Calculations on Ir3Ge4 (Pnma) with r2SCAN meta-GGA yield an Ir 5d orbital occupancy per atom of 8.1, an occupied Ir 5d band center relative to the Fermi level of -3.43 eV, a Ge 4s orbital occupancy per atom of 1.4, an occupied Ge 4s band center relative to the Fermi level of -9.66 eV, a Ge 4p orbital occupancy per atom of 2.6 and an occupied Ge 4p band center relative to the Fermi level of -4.79 eV.
With r2SCAN meta-GGA, we obtain for MgCo4Ge6 (I-42m) a Co NQCC (absolute value) of 33.4 MHz and a highest Co NQR frequency of 7.00 MHz.
Calculations on Li3Ca2US6 (C2/m) with r2SCAN meta-GGA yield a conduction-band effective mass along a of 4.3 m₀ and a me* along b of 5.2 m₀.
With r2SCAN+rVV10, we obtain for K6InS4 (P63mc) a plasma energy ħω_p of 1.13 eV, an rms band velocity at the Fermi level of 3.54 ×10⁵ m/s, a resistivity–mean free path product (ρλ) of 137 ×10⁻¹⁶ Ω m², a minimum unscreened plasma frequency of 0.91 eV, a maximum plasma frequency of 1.47 eV and a ρλ product along the best axis of 79.2 ×10⁻¹⁶ Ω m².